Computed values

According to HSE06, N6W5 in P63/mcm, #193 has a calculated VBM–CBM gap of 0.00 eV. According to r²SCAN, SZr2 in P63/mmc, #194 has a calculated VBM–CBM gap of 0.00 eV. Experimentally, As2Pb2S5 (P21) has a band gap of 1.39 eV. At the HSE06 level, As2Pb2S5 in P21, #4 shows a calculated VBM–CBM gap of 2.29 eV. At the HSE06 level, TlHoTe4 in P4/nbm (remark: 4f levels left out) shows a calculated VBM–CBM gap of 0.49 eV. According to r²SCAN, α-AlBaCaF7 has a calculated VBM–CBM gap of 8.19 eV. At the r²SCAN+rVV10 level, Li2Pb2S3 in R-3m, #166 shows a calculated VBM–CBM gap of 1.45 eV. According to HSE06, As32Be16Ge8NbSn7 in P-4, #81 has a calculated VBM–CBM gap of 1.04 eV. At the HSE06 level, BiNaTe2 in R-3m, #166 shows a calculated VBM–CBM gap of 1.59 eV. When P2O5 (amorphous) is measured, the optical gap is 8.6 eV (UV absorption edge). At the HSE06 level, o'-phosphorus(V) oxide shows a calculated VBM–CBM gap of 7.44 eV. According to r²SCAN, N6Ta3Zr in Ia-3, #206 has a calculated VBM–CBM gap of 0.00 eV. At the HSE06+D3 level, Au3HoN20O56 in P-1, #2 (remark: 4f levels left out) shows a calculated VBM–CBM gap of 3.48 eV. At the HSE06 level, As8Bi7IrS24 in P1, #1 shows a calculated VBM–CBM gap of 1.67 eV. According to r²SCANh, pyrite-type zinc diselenide has a calculated VBM–CBM gap of 1.72 eV. At the HSE06 level, InO8P2Sc in C2/m, #12 shows a calculated VBM–CBM gap of 5.60 eV. At the HSE06 level, BaSrCaWO6 in Cm shows a calculated VBM–CBM gap of 4.50 eV. Experiment gives ZrS2 (P-3m1) a band gap of 1.82 eV. According to HSE06+D3, zirconium disulphide (ZrS2) in P-3m1, #164 has a calculated VBM–CBM gap of 1.38 eV.